Within r²SCAN+rVV10, cubic ThSe(100) on tetragonal Cu2CdSiTe4(001) is found to have a shortest distance across of 2.71 Å and an interface dipole of -1.30 eV.